DFT results

compound; case; functional; remark; E_ads of the unreacted molecule (negative = bound) [eV]; E_rxn (product vs. separated reactants) [eV]; reaction energy ΔE, separated reactants → product, at the most favorable site found [eV]
silanol-terminated SiO2(101) in the α-cristobalite structure, α_OH = 4.9 OH/nm² (single silanols only); "reaction O-Mg(EtCp)* + O3 → O-Mg(EtCpO3)* (oxidant's insertion; following O-H* + Mg(EtCp)2 → O-Mg(EtCp)* + EtCpH; the grafted Mg is bonded to one O and one OH of the surface), surface supercell of 1.63 nm²"; HSE06-D3(BJ)//r²SCAN+rVV10; not checked against measurements; -0.25; -1.27; -1.34